Q: What does MACE-MPA-0 (machine-learned potential) give for MgPt4Ni2Pd2 [Imm2]?
A: The transverse speed of sound in a polycrystal is 2.209 km/s and the elastic Debye temperature is 301.5 K.